Relaxed structures from a DFT study of the aqueous equilibrium [Ga(H2O)6]³⁺ + C6H6NO6³⁻ ⇌ [Ga(C6H6NO6)(H2O)2] + 4 H2O; ligand, in any protonation state: nitrilotriacetate

They can include metastable forms and fragments. Learned potentials proposed many of the starting structures.

A dissolved species (6 C, 1 Ga, 10 H, 1 N and 8 O atoms, singlet), relaxed in B3LYP-D4 in a continuum of water:
26
pbc="F F F"
Ga -0.49 0.026 1.014
N 0.388 -0.161 -0.901
C -0.306 -1.316 -1.538
C -1.404 -1.96 -0.689
O -1.605 -1.487 0.496
O -2.04 -2.902 -1.167
C 1.817 -0.433 -0.633
C 2.005 -1.173 0.696
O 1.05 -1.05 1.564
O 3.043 -1.801 0.906
C 0.1 1.121 -1.579
C -1.199 1.75 -1.062
O -1.594 1.374 0.113
O -1.779 2.599 -1.74
H 0.423 -2.104 -1.774
H -0.763 -1.002 -2.487
H 2.286 -1.001 -1.448
H 2.351 0.523 -0.531
H 0.053 1.006 -2.67
H 0.901 1.837 -1.346
O -1.419 0.023 2.786
O 0.631 1.647 1.67
H -2.31 -0.371 2.796
H -1.481 0.874 3.256
H 1.196 1.506 2.448
H 0.144 2.475 1.82

A dissolved species (6 C, 1 Ga, 8 H, 1 N and 7 O atoms, singlet), relaxed in B3LYP-D4 in a continuum of water:
23
pbc="F F F"
Ga -1.173 0.58 0.154
N 0.722 -0.333 -0.061
C 1.668 0.651 0.509
C 1.11 2.075 0.461
O 1.856 3.04 0.574
O -0.189 2.19 0.351
C 0.87 -0.533 -1.52
C -0.483 -0.59 -2.233
O -1.501 -0.068 -1.599
O -0.57 -1.061 -3.361
C 0.62 -1.59 0.712
C -0.474 -1.521 1.78
O -1.388 -0.598 1.625
O -0.496 -2.333 2.697
H 2.646 0.614 0.009
H 1.824 0.422 1.574
H 1.453 -1.436 -1.75
H 1.403 0.329 -1.948
H 0.329 -2.406 0.034
H 1.578 -1.863 1.175
O -2.926 1.444 0.452
H -3.188 2.14 -0.178
H -3.69 0.846 0.543

A dissolved species (6 C, 1 Ga, 12 H, 1 N and 9 O atoms, singlet), relaxed in B3LYP-D4 in a continuum of water:
29
pbc="F F F"
Ga 1.111 -0.551 0.153
N -0.749 0.405 -0.389
C -1.449 -0.57 -1.276
C -0.879 -1.986 -1.208
O 0.292 -2.124 -0.686
O -1.53 -2.915 -1.695
C -1.609 0.878 0.735
C -2.431 -0.197 1.454
O -3.645 -0.057 1.559
O -1.821 -1.229 1.971
C -0.291 1.586 -1.167
C 0.96 1.261 -1.982
O 1.687 0.289 -1.534
O 1.244 1.933 -2.974
H -1.346 -0.254 -2.325
H -2.526 -0.598 -1.065
H -0.963 1.373 1.475
H -2.328 1.614 0.35
H -0.02 2.389 -0.467
H -1.089 1.959 -1.824
O 2.933 -1.469 0.169
O 0.642 -1.182 1.876
O 1.883 1.216 1.016
H 3.655 -0.997 -0.281
H 3.265 -1.71 1.051
H 0.99 -0.684 2.629
H -0.754 -1.199 1.945
H 2.135 1.207 1.954
H 2.633 1.612 0.539

A dissolved species (6 C, 1 Ga, 10 H, 1 N and 8 O atoms, singlet), relaxed in B3LYP-D4 in a continuum of water:
26
pbc="F F F"
Ga -0.606 -0.934 0.17
N 0.421 0.894 -0.114
C -0.358 1.905 0.655
C -1.6 1.36 1.366
O -1.856 0.1 1.252
O -2.296 2.144 2.015
C 1.768 0.662 0.452
C 1.727 -0.362 1.591
O 0.719 -1.177 1.596
O 2.646 -0.405 2.41
C 0.377 1.129 -1.574
C -0.872 0.504 -2.204
O -1.427 -0.464 -1.546
O -1.267 0.899 -3.302
H -0.691 2.709 -0.015
H 0.281 2.364 1.422
H 2.413 0.231 -0.327
H 2.232 1.595 0.802
H 0.426 2.199 -1.818
H 1.239 0.632 -2.042
O 0.647 -2.138 -0.961
O -1.735 -2.545 0.529
H 1.135 -2.828 -0.48
H 0.256 -2.562 -1.744
H -2.29 -2.503 1.328
H -1.289 -3.41 0.539

A dissolved species with 12 outer waters (6 C, 1 Ga, 34 H, 1 N and 20 O atoms, singlet), relaxed in B3LYP-D4 in a continuum of water:
62
pbc="F F F"
Ga -0.524 0.501 0.155
N 0.61 2.233 -0.395
C -0.097 3.399 0.199
C -1.36 3.055 0.991
O -1.704 1.813 1.053
O -1.989 3.969 1.527
C 1.941 2.009 0.208
C 1.841 1.183 1.491
O 0.76 0.507 1.665
O 2.793 1.144 2.284
C 0.578 2.234 -1.873
C -0.694 1.57 -2.404
O -1.367 0.846 -1.59
O -1.009 1.704 -3.6
H -0.391 4.103 -0.592
H 0.576 3.941 0.878
H 2.562 1.424 -0.486
H 2.465 2.952 0.414
H 0.666 3.249 -2.286
H 1.419 1.641 -2.257
O 0.734 -0.716 -0.809
O -1.672 -0.964 0.746
H 1.305 -1.324 -0.264
H 0.379 -1.262 -1.582
H -2.256 -0.733 1.519
H -1.191 -1.846 0.939
O 0.303 3.45 -5.309
H 1.212 3.129 -5.397
H -0.123 2.82 -4.683
O -3.047 0.163 2.738
H -2.861 0.999 2.256
H -4.005 0.129 2.883
O -2.237 -0.829 -3.924
H -2.548 -1.022 -4.822
H -1.937 0.108 -3.935
O -0.094 -2.21 -2.794
H -0.528 -2.969 -2.346
H -0.827 -1.751 -3.264
O -0.571 0.039 4.096
H -1.501 0.077 3.794
H -0.055 0.285 3.3
O -3.28 -1.918 -1.487
H -2.979 -1.487 -2.315
H -2.812 -1.446 -0.771
O 2.84 -1.635 3.075
H 2.788 -0.661 2.984
H 1.972 -1.918 3.452
O -1.582 -4.042 -1.265
H -2.323 -3.39 -1.365
H -1.934 -4.902 -1.539
O 5.106 2.636 1.92
H 5.544 2.28 1.133
H 4.282 2.104 2.006
O -0.473 -3.218 1.109
H -0.845 -3.686 0.323
H 0.477 -3.063 0.897
O 2.135 -2.459 0.621
H 2.82 -2.988 0.186
H 2.503 -2.169 1.502
O 0.337 -2.544 3.905
H -0.083 -1.657 4.027
H -0.049 -2.888 3.08
